Task: estimate the r²SCAN+rVV10 result for a 6-atom Ru cluster on Si(111), with one CH3 on each top Si atom (lowest heaped or upright form) (remark: may include a change of the surface itself; an atom lies within the surface; the lowest form lies wholly beneath the top layer).
Answer: d_min(Ru-Ru) in the cluster 2.79 Å, nearest-neighbour distance to surface Si 2.30 Å, μ_spin(cluster), Hirshfeld 0.0 Bohr magnetons and E_adh, frozen free-cluster reference (positive = bound) 26.60 eV